Computed values

Q: What does r2SCAN+rVV10 give for rhombohedral Ta$_3$Sb$_2$O$_{10}$F in No. 146?
A: The magnetic moment is 0.0 μB/atom.

Task: estimate the PBE result for rhombohedral La$_3$IO$_8$ in No. 166.
Answer: magnetic moment 0.0 μB/atom

Q: What does r2SCAN give for monoclinic LiSbO$_3$ in No. 15?
A: The magnetic moment is 0.0 μB/atom.

Task: estimate the PBE result for monoclinic PbSeS$_{12}$ in No. 8.
Answer: magnetic moment 0.0 μB/atom

Q: What does r2SCAN give for Rb2GeF6 in P63mc?
A: The magnetic moment is 0.0 μB/atom.

Task: estimate the r2SCAN result for tetragonal Cs$_2$HgPdF$_6$ in No. 123.
Answer: magnetic moment 0.0 μB/atom

Task: estimate the r2SCAN result for trigonal RaBa$_3$Ta$_2$O$_9$ in No. 150.
Answer: magnetic moment 0.0 μB/atom

Task: estimate the r2SCAN result for hexagonal FrCsSe$_2$ in No. 194.
Answer: magnetic moment 0.0 μB/atom

Q: What does r2SCAN give for orthorhombic CuC$_4$N$_3$ in No. 46?
A: The magnetic moment is 0.0 μB/atom.

Task: estimate the LDA result for tetragonal Ti$_4$TaTc$_4$ in No. 107.
Answer: magnetic moment 0.0 μB/atom

Q: What does r2SCAN+rVV10 give for tetragonal USbS in No. 139 (remark: the magnetic order is undecided)?
A: The magnetic moment is 0.9 μB/atom.

Q: What does r2SCAN give for MgV4O5 in C2/m?
A: The magnetic moment is 0.0 μB/atom.